DFT results

According to r²SCAN, Ga$_2$GeSe$_2$ (space group P3m1) has a hole effective mass in the heaviest direction of 3.64 m0, a separation ΔE between the top valence band and the next lower band at the hole band edge of 0.00 eV, a minimum energy separation to the next conduction band for states near the CBM of 0.72 eV, a smallest separation ΔE$_{min}$ to the next band for near-edge hole states of 0.00 eV and an electron effective mass averaged in the layer plane from r2SCAN of 0.13 m0.
According to r²SCAN, Na$_2$Pb$_2$O$_3$ (space group C2/m) has a hole effective mass in the heaviest direction of 4.35 m0, a separation ΔE between the top valence band and the next lower band at the hole band edge of 0.32 eV, a minimum energy separation to the next conduction band for states near the CBM of 0.47 eV, a smallest separation ΔE$_{min}$ to the next band for near-edge hole states of 0.04 eV, an energy separation between the CBM and the opposite-spin conduction band edge of 0.00 eV and a splitting between the spin-up and spin-down valence band maxima of 0.00 eV.
According to r²SCAN, CaMn$_5$As$_4$ (space group C2/m) has a hole effective mass in the heaviest direction of 4.26 m0, a separation ΔE between the top valence band and the next lower band at the hole band edge of 0.04 eV, a minimum energy separation to the next conduction band for states near the CBM of 0.01 eV and a smallest separation ΔE$_{min}$ to the next band for near-edge hole states of 0.00 eV.
At the r²SCAN level, Bi12TiO20 (space group I23) shows a hole effective mass in the heaviest direction of 1.37 m0, a separation ΔE between the top valence band and the next lower band at the hole band edge of 0.00 eV, a minimum energy separation to the next conduction band for states near the CBM of 0.00 eV, a smallest separation ΔE$_{min}$ to the next band for near-edge hole states of 0.00 eV, an energy separation between the CBM and the opposite-spin conduction band edge of 0.00 eV and a splitting between the spin-up and spin-down valence band maxima of 0.00 eV.
At the r²SCAN level, demicheleite-(Br) (BiSBr) shows a hole effective mass in the heaviest direction of 2.37 m0, a separation ΔE between the top valence band and the next lower band at the hole band edge of 0.33 eV, a minimum energy separation to the next conduction band for states near the CBM of 0.00 eV and a smallest separation ΔE$_{min}$ to the next band for near-edge hole states of 0.00 eV.
At the r2SCAN+rVV10 level, vacancy-ordered double perovskite Cs$_2$PdBr$_6$ shows a hole effective mass in the heaviest direction of 1.654 m0, a separation ΔE between the top valence band and the next lower band at the hole band edge of 0.00 eV, a maximum electron or hole effective mass over all directions of 1.65 m0 and a maximum DOS mass m$_d$* of the two carrier types of 6.18 m0.
At the r²SCAN level, HgHfCl$_4$ (space group C2/c) shows a hole effective mass in the heaviest direction of 41.44 m0, a separation ΔE between the top valence band and the next lower band at the hole band edge of 2.07 eV, a minimum energy separation to the next conduction band for states near the CBM of 0.00 eV, a smallest separation ΔE$_{min}$ to the next band for near-edge hole states of 1.93 eV and a limited DOS mass of electrons calculated with r2SCAN of 3.60 m0.
At the r²SCAN level, Y2O2(CN2) (space group P-3m1) shows a hole effective mass in the heaviest direction of 3.48 m0, a separation ΔE between the top valence band and the next lower band at the hole band edge of 0.05 eV, a smallest direct gap between the first and second conduction bands near the band edge of 1.19 eV and a smallest separation ΔE$_{min}$ to the next band for near-edge hole states of 0.00 eV.
At the r2SCAN+rVV10 level, TlIn$_3$I$_3$Br (space group Pm) shows a hole effective mass in the heaviest direction of 1.36 m0, a separation ΔE between the top valence band and the next lower band at the hole band edge of 0.67 eV, a minimum energy separation to the next conduction band for states near the CBM of 0.86 eV and a smallest separation ΔE$_{min}$ to the next band for near-edge hole states of 0.49 eV.
According to r2SCAN+rVV10, 3R-GaSe has a hole effective mass in the heaviest direction of 1.60 m0, a separation ΔE between the top valence band and the next lower band at the hole band edge of 1.30 eV, a minimum energy separation to the next conduction band for states near the CBM of 0.56 eV, a smallest separation ΔE$_{min}$ to the next band for near-edge hole states of 1.21 eV and a mean in-plane effective mass of holes m$_h$* of 1.60 m0. When GaSe (phase not stated) is measured, the hole mass is 0.5 m_e (density-of-states, approximate value, p-type, Hall constant).
At the r²SCAN level, InSnSeCl (space group Pmn2$_1$) shows a hole effective mass in the heaviest direction of 1.94 m0, a separation ΔE between the top valence band and the next lower band at the hole band edge of 0.43 eV, a minimum energy separation to the next conduction band for states near the CBM of 0.63 eV, a smallest separation ΔE$_{min}$ to the next band for near-edge hole states of 0.10 eV and a r²SCAN mean in-plane hole mass of 0.14 m0.
According to r2SCAN+rVV10, SrSn3Se4 (space group R3m) has a hole effective mass in the heaviest direction of 0.11 m0, a separation ΔE between the top valence band and the next lower band at the hole band edge of 0.00 eV, a minimum energy separation to the next conduction band for states near the CBM of 0.00 eV, a smallest separation ΔE$_{min}$ to the next band for near-edge hole states of 0.00 eV and a maximum electron or hole effective mass over all directions of 0.37 m0.
According to r²SCAN, BaGeN$_2$ (space group Cmce) has a hole effective mass in the heaviest direction of 19.99 m0, a separation ΔE between the top valence band and the next lower band at the hole band edge of 0.24 eV, a smallest direct gap between the first and second conduction bands near the band edge of 0.49 eV, a smallest separation ΔE$_{min}$ to the next band for near-edge hole states of 0.09 eV, an energy separation between the CBM and the opposite-spin conduction band edge of 0.00 eV and a splitting between the spin-up and spin-down valence band maxima of 0.00 eV.
According to a calculation of effective masses (r2SCAN on HSE06's structure, without spin-orbit coupling), MgZnO$_2$ (space group I4$_1$/amd) (remark: or more) has a hole effective mass in the heaviest direction of 50 m0.
According to r2SCAN+rVV10, Rb2CuSbCl6 (space group Fm-3m) has a hole effective mass in the heaviest direction of 0.43 m0, a separation ΔE between the top valence band and the next lower band at the hole band edge of 0.67 eV, a minimum energy separation to the next conduction band for states near the CBM of 1.96 eV, a smallest separation ΔE$_{min}$ to the next band for near-edge hole states of 0.57 eV, a maximum electron or hole effective mass over all directions of 0.43 m0 and a maximum DOS mass m$_d$* of the two carrier types of 1.14 m0.
According to r2SCAN+rVV10, half-Heusler ScRhTe has a hole effective mass in the heaviest direction of 0.31 m0, a separation ΔE between the top valence band and the next lower band at the hole band edge of 0.00 eV, a minimum energy separation to the next conduction band for states near the CBM of 0.50 eV, a smallest separation ΔE$_{min}$ to the next band for near-edge hole states of 0.00 eV and a complexity factor N$_v$*K* for electrons of 12.1.